Hf2CrSi2 (space group P4/mbm), W substituting for Cr, 1 in 6
functional: r2SCAN+rVV10
remark: doubtful: it includes the strain energy of another functional's geometry
substitution energy E_sub: -0.55 eV

Mg1 O6 Sc2 V1 (space group P1)
functional: HSE06 hybrid DFT
calculated max. energy gap near E_F: 2.995 eV
calculated ε(lowest unoccupied) − ε(highest occupied): 2.995 eV
largest local magnetic moment (spin contribution): 0.816 Bohr magnetons

Ca2Nb2O7 (calcium pyroniobate) (space group C2/m), Bi-for-Ca substitution, on 1 of 6 sublattice sites
functional: optB88-vdW
cell spin magnetic moment: 0.999 Bohr magnetons
largest local magnetic moment (spin contribution): 0.261 Bohr magnetons

O9 Pb3 Ti1 Zr2 (space group Cm), Bi-for-Pb substitution (7-fold site), on 1 of 9 sublattice sites
functional: DFT-LDA
remark: doubtful: it includes the strain energy of another functional's geometry
substitution energy E_sub: 1.88 eV

Al1 In1 Si2 Sr3 (space group Imm2)
functional: OFR2
density of states within about 0.2 eV of the Fermi energy: 0.287 states/eV per atom

Al3 Ir1 Ni2 Y3 (space group P31m)
functional: HSEsol
density of states within about 0.4 eV of the Fermi energy: 0.611 states/eV per atom

HfSnS2Se2 (space group C2/m), P substituting for S (next to 3 Sn), 1 in 8
functional: DFT-LDA
remark: doubtful
cell spin magnetic moment: 0.396 Bohr magnetons
largest local magnetic moment (spin contribution): 0.063 Bohr magnetons

In1 Mn4 Zr1 (space group F-43m), W-for-Zr substitution, on 1 of 4 sublattice sites
functional: r2SCAN+rVV10
density of states within about 0.4 eV of the Fermi energy: 0.947 states/eV per atom
spin polarization P close to the Fermi level: -18.57 %
cell spin magnetic moment: 35.1 Bohr magnetons
largest local magnetic moment (spin contribution): 3.218 Bohr magnetons

Cd1 F4 Ni1(100) slab (space group Cmmm), 10.4 Å thick film
functional: r2SCAN meta-GGA
VBM depth below vacuum: 7.69 eV

luzonite (Cu3AsS4), Na-for-As substitution, on 1 of 4 sublattice sites
functional: PET-OMat-S (machine-learned potential)
substitution energy E_sub: 0.15 eV

Co2 Fe3 Ni4 Ru5 (space group Amm2)
functional: r2SCAN meta-GGA
net magnetic moment μ: 1.16 μB per atom

O1 Zr3 (space group R-3c), Pd-for-Zr substitution, on 1 of 24 sublattice sites
functional: r2SCAN meta-GGA
substitution energy E_sub: 0.98 eV

Al3 Ni2 Ru3 Ti2 (space group P4mm), neutral vacancy on the Ti sublattice (next to 1 Al, 8 Ru and 5 Ti), 40 atoms/cell
functional: r2SCAN meta-GGA
density of states within about 0.4 eV of the Fermi energy: 0.418 states/eV per atom

Co1 Ir2 Mo1 (space group Ama2)
functional: r2SCAN meta-GGA
density of states within about 0.4 eV of the Fermi energy: 0.783 states/eV per atom

Mo1 Si6 Zr2 (space group C222), neutral vacancy on the Zr sublattice, 36-atom simulation cell, with respect to the elemental phases
functional: rMS-RPBEl
remark: doubtful: it includes the strain energy of another functional's geometry
defect formation energy: 4.21 eV

Ni7 Zr2(001) slab (space group C2/m), 6.0 Å thick film
functional: DFT (PBEsol)
density of states within about 0.2 eV of the Fermi energy: 1.476 states/eV per atom